DFT results

Compound, Symmetry, Method, Shear modulus [GPa], Young's modulus (Y) [GPa], Poisson's ratio σ, Density [g/cc], Hydrostatic bulk modulus [GPa], A^U, experiment
Be2 Cs3 O6 Pa1, P-3m1, r2SCAN, 24.9, 64.3, 0.29, 5.53, 44.0, 4.6, -
Au1 La2 Pt3 Si4, P-4m2, r2SCAN, 63.6, 167, 0.31, 10.5, 146, 0.38, -
Au1 Pd1 Pt2 Sc4, R-3m, r2SCAN, 42.3, 115, 0.36, 9.98, 133, 0.05, -
NbRu6Al5, Immm, r2SCAN, 117, 299, 0.28, 8.43, 229, 0.02, -
NaInW2O8, P2/c, r2SCAN, 45.8, 118, 0.29, 7.10, 92.0, 0.96, density 7.01 g/cm³ (single crystal)
Ca2Ir2InGa3, Cm, r2SCAN, 28.7, 75.4, 0.31, 8.17, 63.8, 2.7, -
Cr2 Ir1 Mn1 N1, Pmm2, r2SCAN, 102, 256, 0.25, 10.1, 172, 0.06, -
Al2 Co1 Y1, Cmcm, r2SCAN, 51.7, 131, 0.27, 4.75, 92.8, 0.80, -
Ge1 O8 P2 Zn1, C2/m, r2SCAN, 66.2, 159, 0.20, 4.23, 62.1, 2.1, -
B1 Ir3 Y1, Pm-3m, r2SCAN, 115, 297, 0.29, 15.2, 236, 0.31, -
Ni4 Sc1 Zn8, I4/mmm, r2SCAN, 57.3, 150, 0.31, 7.69, 129, 0.97, -
F1 Na5 O16 Pr4 Si4, I-4, r2SCAN, 39.0, 103, 0.32, 4.46, 96.2, 0.24, -